Calculated properties

the (103) Nb2 Ta1 surface in I4/mmm, #139 was studied in r²SCAN, where its surface energy γ equals 2.3 J/m2.
Within r2SCAN+rVV10, the (110) Cu1 P1 Se2 Si1 Zn1 surface in I-42d, #122 is found to have a surface energy γ of 0.8 J/m2.